Relaxed structures from a DFT study of Pd on Ag's site at the 1/2⟨110⟩ edge dislocation in Ag (Fm-3m)

They can include metastable forms and reference structures, such as a clean host or a free molecule. Learned potentials proposed many of the starting structures, and made any amorphous part.

The defect in the dipole's cell (Ag743Pd), relaxed in PBEsol with the first 500 atoms held:
744
Lattice="44.7243 0 0 0.0742 28.0606 2.4825 0 0 9.93" pbc="T T T"
Ag 2.851 1.278 0.74
Ag 5.831 1.37 0.713
Ag 8.823 1.406 0.7
Ag 11.834 1.407 0.698
Ag 14.84 1.382 0.706
Ag 21.371 8.113 0.733
Ag 38.652 0.923 0.821
Ag 41.619 1.02 0.801
Ag 44.594 1.149 0.772
Ag 2.205 8.219 0.763
Ag 18.615 8.267 0.823
Ag 4.942 8.344 0.886
Ag 15.89 8.344 0.969
Ag 7.666 8.354 1.034
Ag 10.408 8.318 1.119
Ag 13.159 8.323 1.093
Ag 7.291 3.689 1.427
Ag 10.323 3.689 1.405
Ag 13.361 3.683 1.412
Ag 16.388 3.652 1.448
Ag 1.283 3.509 1.516
Ag 19.396 3.549 1.497
Ag 4.277 3.631 1.471
Ag 28.517 10.221 1.529
Ag 31.339 10.193 1.513
Ag 34.165 10.188 1.512
Ag 36.99 10.206 1.524
Ag 39.812 10.262 1.542
Ag 34.188 3.17 1.587
Ag 37.128 3.201 1.586
Ag 40.073 3.27 1.574
Ag 43.03 3.377 1.551
Ag 25.702 10.288 1.553
Ag 22.903 10.407 1.585
Ag 42.62 10.367 1.566
Ag 0.684 10.513 1.605
Ag 20.121 10.562 1.635
Ag 39.712 17.345 1.584
Ag 3.462 10.659 1.667
Ag 6.243 10.733 1.748
Ag 17.342 10.686 1.708
Ag 42.49 17.479 1.653
Ag 0.55 17.631 1.697
Ag 3.353 17.748 1.724
Ag 6.171 17.817 1.743
Ag 14.646 17.824 1.748
Ag 9.02 10.729 1.817
Ag 11.79 10.718 1.832
Ag 14.562 10.723 1.789
Ag 8.997 17.844 1.758
Ag 11.822 17.844 1.761
Ag 8.808 5.973 2.09
Ag 11.844 5.965 2.076
Ag 14.892 5.957 2.115
Ag 17.975 5.896 2.209
Ag 5.738 5.956 2.161
Ag 41.464 5.625 2.344
Ag 23.972 5.651 2.331
Ag 44.409 5.737 2.311
Ag 21.005 5.773 2.288
Ag 2.676 5.865 2.253
Ag 38.246 19.675 2.345
Ag 29.819 5.511 2.363
Ag 32.726 5.492 2.366
Ag 35.631 5.503 2.367
Ag 38.542 5.545 2.361
Ag 26.904 5.562 2.354
Ag 35.565 12.558 2.35
Ag 38.371 12.588 2.378
Ag 41.173 12.672 2.41
Ag 43.964 12.809 2.443
Ag 7.437 27.154 2.445
Ag 10.408 27.176 2.444
Ag 13.383 27.163 2.445
Ag 2.026 12.96 2.481
Ag 18.78 12.996 2.5
Ag 4.818 13.067 2.527
Ag 40.976 19.775 2.482
Ag 40.269 26.726 2.541
Ag 43.249 26.849 2.509
Ag 1.503 26.981 2.479
Ag 4.472 27.089 2.455
Ag 7.614 13.105 2.576
Ag 10.404 13.104 2.605
Ag 13.193 13.098 2.594
Ag 15.985 13.076 2.55
Ag 43.745 19.926 2.555
Ag 1.839 20.052 2.575
Ag 4.688 20.14 2.578
Ag 7.549 20.188 2.581
Ag 10.413 20.203 2.584
Ag 13.275 20.193 2.583
Ag 37.287 26.649 2.564
Ag 1.36 1.215 3.238
Ag 4.34 1.331 3.207
Ag 7.325 1.394 3.187
Ag 10.328 1.41 3.181
Ag 13.339 1.399 3.183
Ag 16.335 1.353 3.197
Ag 31.307 7.837 3.17
Ag 34.17 7.833 3.171
Ag 25.595 7.933 3.179
Ag 28.447 7.867 3.174
Ag 37.033 7.854 3.174
Ag 39.893 7.911 3.177
Ag 22.768 8.042 3.195
Ag 42.737 8.008 3.181
Ag 0.821 8.142 3.21
Ag 36.953 14.933 3.188
Ag 39.749 14.986 3.238
Ag 37.169 0.891 3.308
Ag 40.134 0.966 3.295
Ag 43.105 1.082 3.269
Ag 19.987 8.192 3.252
Ag 3.578 8.291 3.299
Ag 42.539 15.107 3.282
Ag 0.601 15.26 3.319
Ag 17.251 8.322 3.375
Ag 6.304 8.363 3.445
Ag 3.395 15.386 3.351
Ag 6.198 15.457 3.383
Ag 9.004 15.478 3.409
Ag 11.808 15.476 3.415
Ag 14.612 15.46 3.395
Ag 0.195 22.325 3.434
Ag 3.134 22.431 3.405
Ag 6.052 22.502 3.391
Ag 8.961 22.537 3.387
Ag 11.866 22.54 3.388
Ag 14.774 22.515 3.392
Ag 14.527 8.338 3.522
Ag 41.941 22.197 3.485
Ag 9.034 8.334 3.572
Ag 11.785 8.315 3.603
Ag 38.895 22.092 3.571
Ag 5.781 3.67 3.93
Ag 8.806 3.692 3.894
Ag 11.843 3.686 3.887
Ag 14.876 3.675 3.91
Ag 41.549 3.32 4.047
Ag 44.516 3.442 4.017
Ag 2.778 3.575 3.977
Ag 17.894 3.609 3.955
Ag 27.108 10.249 4.022
Ag 29.928 10.204 4.002
Ag 32.752 10.188 3.993
Ag 35.578 10.193 3.999
Ag 38.402 10.228 4.015
Ag 24.3 10.341 4.05
Ag 41.218 10.309 4.035
Ag 38.321 17.31 4.025
Ag 35.658 3.181 4.069
Ag 38.599 3.23 4.064
Ag 44.016 10.436 4.065
Ag 21.511 10.482 4.09
Ag 2.073 10.59 4.115
Ag 41.101 17.405 4.104
Ag 18.733 10.634 4.151
Ag 4.852 10.708 4.189
Ag 15.952 10.715 4.233
Ag 43.88 17.557 4.16
Ag 1.949 17.695 4.195
Ag 4.76 17.789 4.216
Ag 7.584 17.835 4.234
Ag 10.41 17.846 4.244
Ag 13.234 17.837 4.239
Ag 43.327 24.556 4.23
Ag 1.575 24.684 4.197
Ag 4.529 24.784 4.176
Ag 7.472 24.844 4.168
Ag 10.412 24.866 4.168
Ag 13.353 24.854 4.169
Ag 7.633 10.738 4.27
Ag 10.406 10.721 4.314
Ag 13.175 10.72 4.3
Ag 40.337 24.427 4.273
Ag 16.433 5.937 4.64
Ag 7.278 5.972 4.6
Ag 10.327 5.968 4.559
Ag 13.363 5.963 4.571
Ag 19.499 5.839 4.736
Ag 4.199 5.92 4.693
Ag 28.363 5.532 4.842
Ag 31.273 5.498 4.847
Ag 34.178 5.494 4.849
Ag 37.086 5.52 4.848
Ag 25.441 5.602 4.827
Ag 40.001 5.581 4.837
Ag 22.495 5.708 4.795
Ag 42.932 5.678 4.812
Ag 1.173 5.801 4.769
Ag 34.163 12.555 4.823
Ag 36.968 12.568 4.845
Ag 39.773 12.623 4.877
Ag 42.57 12.736 4.909
Ag 0.633 12.886 4.944
Ag 39.609 19.711 4.902
Ag 2.988 27.04 4.948
Ag 5.954 27.127 4.931
Ag 14.869 27.143 4.93
Ag 8.922 27.17 4.926
Ag 11.896 27.174 4.927
Ag 3.421 13.022 4.986
Ag 17.383 13.045 5.007
Ag 6.216 13.094 5.035
Ag 42.354 19.851 5.01
Ag 38.779 26.68 5.037
Ag 41.759 26.784 5.008
Ag 44.739 26.916 4.976
Ag 9.01 13.107 5.078
Ag 11.798 13.101 5.087
Ag 14.588 13.092 5.058
Ag 0.425 19.994 5.052
Ag 3.261 20.101 5.06
Ag 6.118 20.168 5.062
Ag 8.981 20.199 5.065
Ag 11.844 20.201 5.067
Ag 14.705 20.178 5.064
Ag 44.594 1.149 5.736
Ag 2.851 1.278 5.705
Ag 5.831 1.37 5.678
Ag 8.823 1.406 5.665
Ag 11.834 1.407 5.663
Ag 14.84 1.382 5.671
Ag 29.877 7.848 5.654
Ag 32.739 7.832 5.652
Ag 35.602 7.84 5.655
Ag 27.019 7.895 5.659
Ag 38.464 7.878 5.658
Ag 24.177 7.982 5.667
Ag 41.318 7.954 5.66
Ag 21.371 8.113 5.698
Ag 44.147 8.07 5.673
Ag 2.206 8.219 5.728
Ag 38.352 14.95 5.695
Ag 41.145 15.039 5.744
Ag 38.651 0.923 5.786
Ag 41.619 1.02 5.766
Ag 18.615 8.267 5.788
Ag 43.932 15.184 5.784
Ag 1.997 15.329 5.818
Ag 4.796 15.429 5.849
Ag 4.942 8.344 5.851
Ag 15.89 8.344 5.934
Ag 16.013 15.44 5.86
Ag 7.601 15.472 5.88
Ag 10.407 15.479 5.898
Ag 13.21 15.471 5.89
Ag 43.437 22.262 5.939
Ag 1.668 22.382 5.9
Ag 4.594 22.471 5.879
Ag 7.507 22.523 5.871
Ag 10.414 22.542 5.87
Ag 13.32 22.531 5.872
Ag 7.666 8.354 5.999
Ag 40.428 22.137 6.005
Ag 10.408 8.318 6.084
Ag 13.159 8.323 6.058
Ag 4.277 3.631 6.436
Ag 7.291 3.689 6.392
Ag 10.324 3.689 6.37
Ag 13.361 3.683 6.378
Ag 16.388 3.652 6.413
Ag 40.073 3.27 6.54
Ag 43.03 3.377 6.516
Ag 1.283 3.509 6.481
Ag 19.396 3.549 6.462
Ag 28.517 10.221 6.494
Ag 31.34 10.193 6.478
Ag 34.165 10.188 6.477
Ag 36.99 10.206 6.489
Ag 25.702 10.289 6.518
Ag 39.812 10.262 6.507
Ag 42.62 10.367 6.531
Ag 39.712 17.345 6.549
Ag 34.188 3.17 6.552
Ag 37.128 3.201 6.55
Ag 22.903 10.407 6.55
Ag 0.684 10.512 6.57
Ag 20.121 10.562 6.6
Ag 3.462 10.659 6.632
Ag 42.49 17.479 6.618
Ag 8.942 24.859 6.65
Ag 6.243 10.733 6.713
Ag 17.343 10.687 6.673
Ag 0.55 17.631 6.662
Ag 3.353 17.748 6.689
Ag 6.171 17.817 6.708
Ag 8.997 17.844 6.723
Ag 11.822 17.844 6.725
Ag 14.646 17.824 6.713
Ag 41.834 24.489 6.733
Ag 0.092 24.622 6.695
Ag 3.054 24.738 6.667
Ag 6.001 24.819 6.653
Ag 14.825 24.834 6.654
Ag 11.883 24.864 6.651
Ag 9.02 10.73 6.781
Ag 11.79 10.718 6.797
Ag 14.563 10.723 6.754
Ag 38.835 24.379 6.779
Ag 11.843 5.965 7.041
Ag 5.738 5.956 7.126
Ag 8.807 5.973 7.055
Ag 14.893 5.957 7.08
Ag 2.676 5.865 7.218
Ag 17.974 5.896 7.174
Ag 29.819 5.511 7.328
Ag 32.726 5.492 7.331
Ag 35.631 5.503 7.332
Ag 38.542 5.546 7.326
Ag 26.904 5.562 7.319
Ag 41.464 5.625 7.309
Ag 23.972 5.651 7.296
Ag 44.409 5.737 7.276
Ag 21.005 5.773 7.252
Ag 35.565 12.558 7.314
Ag 38.371 12.589 7.343
Ag 38.246 19.675 7.31
Ag 41.173 12.673 7.375
Ag 43.964 12.809 7.408
Ag 2.026 12.96 7.446
Ag 40.976 19.775 7.447
Ag 1.503 26.981 7.444
Ag 4.472 27.089 7.42
Ag 7.437 27.154 7.41
Ag 10.408 27.176 7.409
Ag 13.383 27.163 7.411
Ag 18.78 12.996 7.465
Ag 4.818 13.067 7.492
Ag 7.614 13.105 7.541
Ag 15.985 13.076 7.515
Ag 43.745 19.926 7.52
Ag 1.839 20.052 7.54
Ag 4.688 20.14 7.543
Ag 7.549 20.188 7.546
Ag 10.413 20.203 7.549
Ag 13.275 20.193 7.548
Ag 37.287 26.649 7.529
Ag 40.269 26.726 7.506
Ag 43.249 26.849 7.474
Ag 10.404 13.104 7.57
Ag 13.192 13.098 7.559
Ag 10.327 1.41 8.146
Ag 13.339 1.398 8.148
Ag 31.307 7.837 8.135
Ag 34.17 7.833 8.136
Ag 25.595 7.933 8.144
Ag 28.447 7.867 8.139
Ag 37.033 7.854 8.139
Ag 39.893 7.911 8.141
Ag 42.737 8.008 8.146
Ag 43.105 1.082 8.234
Ag 1.36 1.215 8.203
Ag 4.34 1.331 8.172
Ag 7.325 1.394 8.152
Ag 16.335 1.353 8.162
Ag 22.768 8.043 8.16
Ag 0.821 8.142 8.175
Ag 19.987 8.192 8.217
Ag 36.954 14.932 8.153
Ag 39.749 14.986 8.203
Ag 42.539 15.107 8.247
Ag 37.169 0.891 8.273
Ag 40.134 0.966 8.26
Ag 3.578 8.291 8.264
Ag 17.251 8.322 8.34
Ag 0.601 15.26 8.284
Ag 3.395 15.386 8.316
Ag 6.198 15.457 8.348
Ag 6.304 8.363 8.41
Ag 9.004 15.478 8.374
Ag 11.808 15.476 8.38
Ag 14.612 15.46 8.36
Ag 41.941 22.198 8.45
Ag 0.196 22.325 8.399
Ag 3.134 22.43 8.37
Ag 6.052 22.502 8.356
Ag 8.961 22.537 8.352
Ag 11.866 22.54 8.353
Ag 14.774 22.515 8.357
Ag 9.034 8.333 8.537
Ag 14.527 8.338 8.487
Ag 38.895 22.092 8.536
Ag 11.785 8.315 8.568
Ag 2.778 3.575 8.942
Ag 17.894 3.609 8.92
Ag 5.782 3.67 8.895
Ag 8.805 3.692 8.86
Ag 11.843 3.686 8.852
Ag 14.877 3.675 8.874
Ag 35.658 3.181 9.034
Ag 38.599 3.23 9.029
Ag 41.55 3.319 9.012
Ag 44.516 3.442 8.982
Ag 27.108 10.249 8.987
Ag 29.928 10.204 8.967
Ag 32.752 10.188 8.958
Ag 35.578 10.193 8.964
Ag 38.402 10.228 8.98
Ag 24.3 10.341 9.015
Ag 41.218 10.309 9
Ag 44.016 10.436 9.03
Ag 38.321 17.309 8.989
Ag 21.51 10.483 9.055
Ag 2.073 10.59 9.08
Ag 18.732 10.634 9.116
Ag 41.101 17.405 9.068
Ag 43.88 17.557 9.124
Ag 4.529 24.783 9.141
Ag 7.472 24.844 9.133
Ag 10.413 24.866 9.133
Ag 13.353 24.854 9.134
Ag 4.852 10.708 9.154
Ag 7.633 10.737 9.235
Ag 15.952 10.715 9.198
Ag 1.949 17.695 9.159
Ag 4.761 17.789 9.18
Ag 7.584 17.835 9.198
Ag 10.41 17.847 9.208
Ag 13.234 17.837 9.203
Ag 40.337 24.427 9.238
Ag 43.327 24.556 9.195
Ag 1.575 24.684 9.162
Ag 10.405 10.721 9.279
Ag 13.175 10.721 9.265
Ag 10.328 5.968 9.524
Ag 13.363 5.963 9.535
Ag 16.434 5.937 9.606
Ag 7.278 5.973 9.566
Ag 1.173 5.801 9.734
Ag 19.5 5.839 9.701
Ag 4.199 5.92 9.658
Ag 28.363 5.532 9.807
Ag 31.273 5.498 9.812
Ag 34.178 5.494 9.814
Ag 37.086 5.52 9.813
Ag 25.441 5.602 9.792
Ag 40.001 5.581 9.802
Ag 22.495 5.708 9.76
Ag 42.932 5.678 9.777
Ag 34.163 12.555 9.788
Ag 36.968 12.568 9.81
Ag 39.773 12.623 9.842
Ag 42.57 12.736 9.874
Ag 0.633 12.886 9.909
Ag 39.609 19.711 9.866
Ag 44.739 26.916 9.94
Ag 2.988 27.04 9.912
Ag 5.954 27.127 9.895
Ag 14.869 27.143 9.894
Ag 8.921 27.17 9.89
Ag 11.896 27.174 9.892
Ag 3.421 13.022 9.951
Ag 17.383 13.045 9.972
Ag 6.216 13.094 10
Ag 9.01 13.106 10.043
Ag 14.588 13.092 10.023
Ag 42.354 19.851 9.974
Ag 0.425 19.994 10.016
Ag 3.261 20.101 10.024
Ag 6.118 20.168 10.026
Ag 8.981 20.199 10.029
Ag 11.844 20.201 10.031
Ag 14.705 20.178 10.028
Ag 38.779 26.68 10.001
Ag 41.759 26.784 9.972
Ag 11.798 13.101 10.052
Ag 29.877 7.848 10.619
Ag 32.739 7.832 10.617
Ag 35.602 7.84 10.62
Ag 27.019 7.895 10.624
Ag 38.464 7.878 10.623
Ag 24.177 7.982 10.632
Ag 41.318 7.954 10.625
Ag 44.147 8.07 10.638
Ag 38.352 14.95 10.66
Ag 41.145 15.039 10.708
Ag 43.932 15.184 10.748
Ag 1.997 15.329 10.782
Ag 4.796 15.429 10.813
Ag 16.014 15.439 10.824
Ag 7.601 15.472 10.844
Ag 4.595 22.471 10.843
Ag 7.507 22.523 10.835
Ag 10.414 22.542 10.834
Ag 13.32 22.531 10.836
Ag 10.406 15.479 10.862
Ag 13.21 15.471 10.854
Ag 43.437 22.262 10.903
Ag 1.668 22.382 10.864
Ag 40.428 22.137 10.969
Ag 3.054 24.739 11.631
Ag 6.002 24.819 11.617
Ag 14.825 24.834 11.618
Ag 8.943 24.859 11.614
Ag 11.883 24.864 11.615
Ag 38.835 24.379 11.743
Ag 41.834 24.489 11.697
Ag 0.092 24.622 11.659
Ag 17.828 1.309 0.728
Ag 26.767 0.943 0.819
Ag 29.737 0.879 0.827
Ag 32.712 0.857 0.828
Ag 35.685 0.87 0.827
Ag 23.794 1.051 0.795
Ag 20.812 1.186 0.762
Ag 22.384 3.412 1.539
Ag 28.304 3.214 1.582
Ag 31.248 3.174 1.586
Ag 25.353 3.294 1.568
Ag 25.835 17.382 1.586
Ag 23.059 17.521 1.654
Ag 20.27 17.665 1.697
Ag 17.465 17.769 1.726
Ag 32.774 19.72 2.147
Ag 30.03 19.7 2.211
Ag 35.52 19.693 2.202
Ag 32.761 12.556 2.338
Ag 27.154 12.613 2.386
Ag 29.957 12.569 2.353
Ag 24.357 12.709 2.422
Ag 27.305 19.721 2.36
Ag 21.568 12.854 2.458
Ag 24.581 19.817 2.485
Ag 25.288 26.753 2.538
Ag 22.305 26.884 2.504
Ag 19.326 27.014 2.471
Ag 16.355 27.111 2.451
Ag 21.808 19.961 2.553
Ag 18.987 20.08 2.573
Ag 16.136 20.155 2.58
Ag 31.274 26.629 2.574
Ag 34.286 26.623 2.571
Ag 28.273 26.664 2.563
Ag 19.32 1.252 3.226
Ag 31.374 14.933 3.155
Ag 34.162 14.929 3.152
Ag 25.788 15.02 3.243
Ag 28.582 14.952 3.192
Ag 28.253 0.905 3.307
Ag 31.222 0.86 3.308
Ag 34.198 0.858 3.309
Ag 25.281 0.993 3.291
Ag 22.305 1.116 3.26
Ag 23 15.149 3.288
Ag 20.212 15.298 3.325
Ag 17.415 15.407 3.36
Ag 20.641 22.357 3.432
Ag 17.695 22.454 3.404
Ag 23.636 22.233 3.485
Pd 26.635 22.119 3.556
Ag 29.687 22.07 3.64
Ag 32.759 22.068 3.677
Ag 35.813 22.061 3.654
Ag 32.773 17.315 3.92
Ag 35.543 17.301 3.948
Ag 23.871 3.349 4.038
Ag 20.892 3.481 4.002
Ag 27.223 17.34 4.027
Ag 30.002 17.309 3.952
Ag 26.83 3.249 4.059
Ag 29.777 3.189 4.067
Ag 32.717 3.166 4.068
Ag 24.446 17.447 4.105
Ag 21.666 17.595 4.16
Ag 18.87 17.723 4.195
Ag 16.057 17.802 4.22
Ag 22.23 24.588 4.224
Ag 19.254 24.714 4.192
Ag 16.298 24.804 4.174
Ag 31.245 24.341 4.342
Ag 34.292 24.341 4.345
Ag 25.229 24.448 4.266
Ag 28.201 24.356 4.307
Ag 37.327 24.35 4.317
Ag 31.4 19.714 4.647
Ag 34.15 19.712 4.643
Ag 31.36 12.56 4.825
Ag 28.668 19.687 4.759
Ag 36.886 19.674 4.75
Ag 28.556 12.585 4.851
Ag 25.754 12.653 4.886
Ag 22.961 12.777 4.922
Ag 25.952 19.764 4.899
Ag 17.84 27.068 4.941
Ag 20.175 12.93 4.961
Ag 23.201 19.887 5.008
Ag 20.402 20.026 5.049
Ag 29.762 26.632 5.049
Ag 26.78 26.702 5.037
Ag 23.802 26.811 5.002
Ag 20.815 26.95 4.968
Ag 17.564 20.123 5.059
Ag 32.777 26.62 5.054
Ag 35.788 26.63 5.051
Ag 32.768 14.932 5.631
Ag 35.557 14.928 5.649
Ag 20.812 1.186 5.726
Ag 17.828 1.309 5.693
Ag 29.98 14.936 5.652
Ag 27.185 14.975 5.7
Ag 24.393 15.076 5.749
Ag 26.768 0.945 5.785
Ag 29.738 0.88 5.793
Ag 32.711 0.855 5.791
Ag 35.684 0.869 5.792
Ag 23.793 1.053 5.761
Ag 21.606 15.225 5.789
Ag 18.814 15.359 5.825
Ag 22.119 22.296 5.935
Ag 19.16 22.41 5.897
Ag 16.232 22.488 5.879
Ag 25.131 22.175 5.985
Ag 28.148 22.084 6.061
Ag 31.24 22.067 6.149
Ag 37.352 22.067 6.101
Ag 34.288 22.064 6.154
Ag 31.388 17.313 6.412
Ag 34.157 17.31 6.41
Ag 28.305 3.215 6.547
Ag 25.352 3.295 6.533
Ag 22.384 3.413 6.504
Ag 28.614 17.312 6.469
Ag 36.931 17.296 6.465
Ag 25.834 17.383 6.546
Ag 31.248 3.174 6.551
Ag 23.056 17.518 6.618
Ag 20.269 17.664 6.662
Ag 17.465 17.769 6.691
Ag 23.723 24.521 6.728
Ag 20.74 24.654 6.689
Ag 17.774 24.764 6.664
Ag 29.723 24.345 6.811
Ag 32.768 24.342 6.828
Ag 35.812 24.341 6.817
Ag 26.716 24.41 6.784
Ag 32.774 19.72 7.112
Ag 30.031 19.697 7.176
Ag 35.521 19.693 7.168
Ag 29.958 12.568 7.319
Ag 32.761 12.556 7.303
Ag 27.308 19.699 7.317
Ag 27.154 12.612 7.351
Ag 24.357 12.708 7.387
Ag 21.568 12.854 7.423
Ag 24.578 19.814 7.445
Ag 19.326 27.013 7.435
Ag 16.355 27.111 7.416
Ag 21.807 19.961 7.516
Ag 18.986 20.08 7.539
Ag 16.136 20.155 7.544
Ag 31.269 26.625 7.534
Ag 34.284 26.621 7.535
Ag 28.274 26.667 7.531
Ag 25.288 26.757 7.506
Ag 22.306 26.883 7.467
Ag 31.374 14.934 8.12
Ag 34.162 14.929 8.118
Ag 22.302 1.119 8.227
Ag 19.32 1.252 8.191
Ag 28.583 14.95 8.157
Ag 25.788 15.018 8.206
Ag 28.253 0.907 8.272
Ag 31.226 0.865 8.276
Ag 34.199 0.858 8.274
Ag 25.281 0.993 8.256
Ag 23 15.148 8.252
Ag 20.212 15.297 8.29
Ag 17.415 15.407 8.325
Ag 23.621 22.232 8.448
Ag 20.634 22.357 8.396
Ag 17.694 22.454 8.369
Ag 26.649 22.119 8.527
Ag 29.706 22.072 8.606
Ag 32.766 22.068 8.641
Ag 35.814 22.061 8.619
Ag 30.001 17.311 8.919
Ag 32.772 17.316 8.885
Ag 35.543 17.301 8.914
Ag 26.83 3.249 9.024
Ag 29.777 3.189 9.032
Ag 32.719 3.168 9.034
Ag 23.871 3.349 9.003
Ag 20.892 3.482 8.967
Ag 27.224 17.334 8.991
Ag 24.445 17.442 9.068
Ag 21.665 17.594 9.125
Ag 16.299 24.804 9.14
Ag 18.87 17.723 9.161
Ag 16.057 17.802 9.185
Ag 25.217 24.457 9.242
Ag 22.227 24.589 9.19
Ag 19.254 24.714 9.157
Ag 31.249 24.344 9.306
Ag 34.292 24.341 9.308
Ag 28.223 24.37 9.287
Ag 37.326 24.351 9.283
Ag 31.399 19.715 9.613
Ag 34.15 19.712 9.608
Ag 28.664 19.693 9.727
Ag 36.886 19.674 9.715
Ag 28.556 12.585 9.816
Ag 31.36 12.561 9.79
Ag 25.754 12.653 9.851
Ag 22.961 12.778 9.887
Ag 20.175 12.931 9.926
Ag 25.943 19.742 9.871
Ag 20.814 26.951 9.933
Ag 17.839 27.068 9.906
Ag 23.198 19.887 9.972
Ag 20.403 20.026 10.014
Ag 17.563 20.123 10.025
Ag 29.773 26.643 10.018
Ag 32.778 26.622 10.018
Ag 35.788 26.63 10.016
Ag 26.78 26.701 10.005
Ag 23.795 26.818 9.97
Ag 29.978 14.94 10.618
Ag 32.768 14.932 10.596
Ag 35.557 14.927 10.614
Ag 27.185 14.976 10.665
Ag 24.394 15.076 10.714
Ag 21.607 15.226 10.755
Ag 18.815 15.359 10.79
Ag 16.233 22.489 10.844
Ag 22.121 22.297 10.901
Ag 19.161 22.41 10.864
Ag 25.142 22.169 10.985
Ag 28.175 22.09 11.073
Ag 31.243 22.069 11.116
Ag 34.287 22.064 11.121
Ag 37.351 22.067 11.066
Ag 28.61 17.321 11.436
Ag 31.387 17.315 11.377
Ag 34.157 17.31 11.374
Ag 36.931 17.297 11.43
Ag 17.775 24.764 11.629
Ag 23.718 24.522 11.694
Ag 20.738 24.655 11.654
Ag 32.771 24.344 11.795
Ag 35.811 24.342 11.782
Ag 26.717 24.396 11.754
Ag 29.737 24.354 11.781
